Calculated properties

Zn$_{3}$InAlO$_{6}$ (11$\bar{2}$0) surface (R3m) by r2SCAN → surface energy 1.22 J m⁻²
AgCuHgSiS$_{4}$ (001) surface (I$\bar{4}$) by r2SCAN (remark: may be polar) → surface energy 1.05 J m⁻²
SrMnTeO$_{6}$ (10$\bar{1}$1) surface (P312) by r2SCAN (remark: may be polar) → surface energy 1.05 J m⁻²
Nd$_{2}$Rh$_{3}$Al$_{9}$ (010) surface (Cmcm) by PBEsol → surface energy 1.75 J m⁻²
HfCu (130) surface (Cmcm) by r²SCAN+rVV10 → surface energy 2.10 J m⁻²
Y$_{2}$CoIn$_{8}$ (100) surface (P4/mmm) by r2SCAN → surface energy 0.89 J m⁻²
LaAg$_{2}$Sb$_{2}$ (131) surface (Cmcm) by r²SCAN+rVV10 → surface energy 0.93 J m⁻²
orthorhombic holmium aluminate (121) surface by r²SCAN+rVV10 → surface energy 1.98 J m⁻²